DFT results

Formula & Symmetry & Case & Method & Result & experimental value \\
\hline
cubic O3SrTi & - & - & DFT-PBE & lattice constant a 3.941 Å; theoretical density 4.977 g cm⁻³; average nearest-neighbor distance ⟨d_NN⟩ 2.134 Å; d_min(O–first shell) 1.971 Å; longest O bond length in the first coordination shell 1.971 Å & a = 3.904 Å (cubic perovskite), density 5.12 g/cm³ (tausonite, cubic perovskite) \\
Fe6NiO8 & P-1 & - & PBE+U & lattice constant a 6.028 Å; lattice parameter b 6.046 Å; c 6.047 Å & - \\
InMn2Tm2 & P4/mbm & - & DFT-PBE & lattice constant a 7.261 Å; c 3.999 Å & - \\
Cu2GaIr & Fm-3m & at p = 5 GPa & DFT-PBEsol & lattice constant a 5.857 Å; theoretical density 12.86 g cm⁻³; average nearest-neighbor distance ⟨d_NN⟩ 2.536 Å; d_min(Ir–first shell) 2.536 Å; longest Ir bond length in the first coordination shell 2.536 Å; volume change -2.306 % & - \\
O4TiW & Cmmm & uniaxially strained by +2.4% along [001] & DFT-PBE & lattice constant a 6.641 Å; lattice parameter b 6.870 Å; c 2.944 Å; theoretical density 7.312 g cm⁻³; average nearest-neighbor distance ⟨d_NN⟩ 1.992 Å; d_min(O–first shell) 1.972 Å & - \\
GaAlB2N4 & Cm & -2% biaxial strain in the (100) plane & DFT-r2SCAN & lattice constant a 10.56 Å; lattice parameter b 2.779 Å; c 4.915 Å; theoretical density 4.493 g cm⁻³; average nearest-neighbor distance ⟨d_NN⟩ 1.652 Å; d_min(Ga–first shell) 1.836 Å & - \\
CuIn2Sn & Pm & - & DFT-PBEsol & lattice constant a 3.166 Å; lattice parameter b 3.166 Å; c 8.604 Å; theoretical density 7.931 g cm⁻³; average nearest-neighbor distance ⟨d_NN⟩ 2.906 Å; conventional-cell β 90.04 degrees & - \\
NbSbTe4 & - & nanosheet, uniaxial strain of +3% in the sheet plane, transverse to the shortest primitive vector & DFT-PBEsol & lattice constant a 3.646 Å; lattice parameter b 6.360 Å; average nearest-neighbor distance ⟨d_NN⟩ 2.859 Å; distance between the outermost atomic planes 4.721 Å; d_min(Sb–first shell) 2.956 Å; longest Sb bond length in the first coordination shell 3.316 Å & - \\
N2OTi2 & Cmc21 & uniaxially strained by -4.5% along [100] & DFT-PBE & lattice constant a 9.639 Å; lattice parameter b 6.200 Å; c 5.545 Å; theoretical density 2.801 g cm⁻³; average nearest-neighbor distance ⟨d_NN⟩ 1.847 Å; d_min(N–first shell) 1.909 Å & - \\
Ge2ZrTiO6 & Pmm2 & - & DFT-r2SCAN & lattice constant a 3.882 Å; lattice parameter b 7.695 Å; c 4.450 Å; theoretical density 4.751 g cm⁻³; average nearest-neighbor distance ⟨d_NN⟩ 1.947 Å & - \\
FeNiRu2 & C2/m & (001)-plane biaxial strain: -2.4% & DFT-PBEsol & lattice constant a 8.223 Å; lattice parameter b 2.529 Å; c 4.602 Å; theoretical density 11.13 g cm⁻³; average nearest-neighbor distance ⟨d_NN⟩ 2.500 Å; d_min(Fe–first shell) 2.520 Å & - \\
Si4TaTi3 & Pmmm & uniaxially strained by -1.6% along [100] & DFT-PBEsol & lattice constant a 3.497 Å; lattice parameter b 4.325 Å; c 7.617 Å; theoretical density 6.297 g cm⁻³; average nearest-neighbor distance ⟨d_NN⟩ 2.577 Å; d_min(Ti–first shell) 2.558 Å & - \\